[r2SCAN meta-GGA] ordered SrPb2Sb1.5As0.5 (Cm, no. 8): volume = 34.3 Å³/atom
[BLYP] Y3CuSi2Al3 (P-62m): density of states N(E) averaged over approximately EF ± 0.2 eV = 0.499 states/eV per atom
[r2SCAN meta-GGA] AlLaLi2O4 (I-42m, no. 121), +1.6% biaxial strain in the (110) plane (remark: without LO-TO splitting): highest optical phonon frequency at Γ = 689 cm⁻¹
[r2SCAN meta-GGA] N4TiW3 (Pm, no. 6) (remark: doubtful): room-temperature resistivity = 108.7 μΩ cm
[r2SCAN meta-GGA] CdMgZnSSe2 (Cc), -0.75% uniaxial strain along [010]: E(ε) − E(0) = 0.253 meV per atom, axial stress under uniaxial loading (tensile positive) = -0.442 GPa
[r2SCAN meta-GGA] GeMn3 (P63/mmc, no. 194): total magnetic moment per atom = 2.61 μB/atom [experiment: GeMn3 (D0_22, I4/mmm): saturation moment per atom = 0.23 μB (298 K, composition Mn3.4Ge)]
[PET-MAD-S 1.6 (machine-learned potential)] In6NP5 (P3m1): ΔEf = -0.24 eV/atom
[r2SCAN meta-GGA] calcium magnesium dioxide (P3121, no. 152): lowest zone-center optical phonon frequency (negative if imaginary) = 47.08 cm⁻¹, ε∞ (isotropic average) = 3.099, polarization-averaged long-wavelength refractive index = 1.760, Δn (ne − no) = 0.007
[DFT (PBEsol)] N4NbW2Zr (Pmm2, no. 25): ΔEf = -0.94 eV/atom
[r2SCAN meta-GGA] Mg2Zr3 (R-3m, no. 166): density of states N(E) averaged over approximately EF ± 0.2 eV = 1.278 states/eV per atom
[r2SCAN meta-GGA] Cs2BaZn2Se3S (Cm) (remark: without LO-TO splitting): highest optical phonon frequency at Γ = 264 cm⁻¹
[EV93] SbAsN6 (R3), +1.5% uniaxial strain along [11-20], other dimensions held (remark: doubtful): ε∞ (isotropic average) = 9.351, polarization-averaged long-wavelength refractive index = 3.058